When monoclinic Na2MnZrSe4 in No. 10 is calculated with PBEsol (remark: not the ground state; doubtful: the moment doesn't fit the electron count, so bands are partly filled on this k-mesh), the density of states within about 0.4 eV of the Fermi level is 0.231 states/eV per atom, the spin polarisation near the Fermi level is 38.25 % and the largest spin moment on one atom is 4.258 μB.
We ran SG4 on the point defect In(Ge) (next to 1 Ge and 3 Si) in trigonal SnGeSi4 in No. 156 (1 in 6) and found that its density of states within about 0.4 eV of the Fermi level is 0.109 states/eV per atom.
When orthorhombic HfWSi in No. 62 is calculated with r²SCAN+rVV10, the density of states within about 0.4 eV of the Fermi level is 0.366 states/eV per atom.
We ran BEEF-vdW on the neutral point defect In(Zr) (site 1 of 2) in tetragonal Zr3In in No. 139 (36-atom cell) and found that its density of states within about 0.4 eV of the Fermi level is 0.982 states/eV per atom.